r2SCAN+rVV10 gives the reaction [C2H5O]* + Hf(NEtMe)4 → NEtMe* + [C2H5O]Hf(NEtMe)3 (Hf(NEtMe)4 = tetrakis(ethylmethylamido)hafnium) at a full inhibitor layer of ethanol (bound by EtOH + OH* → C2H5O* + H2O; 5.9 per nm²) on amorphous HfO2 with 6.7 OH per nm² (1.19 nm² cell) (remark: not checked against measurements; one patch of a glass that a learned potential made) a reaction energy (from the separated reactants to the adsorbed products) of -0.18 eV and a reaction energy (from the separated reactants to the separated products) of 0.41 eV.